Computed values

| Crystal | Symmetry | System | Functional | Work function Φ [eV] |
|---|---|---|---|---|
| Rh2CdGe(110) slab | P4/mmm | - | r2SCAN meta-GGA | 4.51 |
| Sc2SiTe(10-14) slab | R-3m | - | r2SCAN meta-GGA | 4.26 |
| Fe4Ni | R-3m | (01-12) surface | r2SCAN meta-GGA | 3.86 |
| ScHf5N6(131) slab | C2/m | - | r2SCAN meta-GGA | 1.98 |
| FeSiB(11-2) slab | C2/m | - | r2SCAN meta-GGA | 4.80 |
| Hf4Cd2O(40-3) slab | C2/m | - | r2SCAN meta-GGA | 4.28 |
| Tb2PtZn | Fm-3m | (331) surface | r2SCAN meta-GGA | 3.25 |
| Sc5SbTe4 | I4/m | (001) surface | r2SCAN meta-GGA | 3.19 |
| TbGeBi | Cmcm | (021) surface | r2SCAN+rVV10 | 4.45 |
| V5Si4 | P41212 | (100) surface | DFT (PBEsol) | 4.55 |
| ZrAuAl2(212) slab | P4/mmm | - | r2SCAN meta-GGA | 4.13 |
| TaFeP(112) slab | Pnma | no spin | r2SCAN meta-GGA | 4.40 |
| Pd3Au5(221) slab | Cmmm | - | RPBE | 5.08 |
| ThCr2Si2-type SrPd2Sb2(116) slab | - | - | r2SCAN+rVV10 | 3.92 |
| CaMnFeGe2(103) slab | P4/nmm | - | r2SCAN meta-GGA | 4.06 |
| ZrNiPb | F-43m | (100) surface, no spin | r2SCAN+rVV10 | 3.67 |
| Sc6Sb5Se(131) slab | C2/m | - | r2SCAN meta-GGA | 3.96 |
| Ta8Au(210) slab | I4/mmm | - | r2SCAN meta-GGA | 4.05 |
| DyPt2In(10-16) slab | P6_3/mmc | - | DFT (PBEsol) | 3.67 |
| Rh2Ge3(0001) slab | P6_3/mmc | - | r2SCAN meta-GGA | 4.40 |
| Ta2CTe2(0001) slab | P-3m1 | - | vdW-DF-cx | 4.37 |
| TaMn | Pm-3m | (211) surface, no spin | r2SCAN meta-GGA | 3.83 |
| LaIn4(100) slab | Imma | - | r2SCAN meta-GGA | 3.69 |
| PtSbI(100) slab | P4_2/mmc | - | r2SCAN+rVV10 | 6.08 |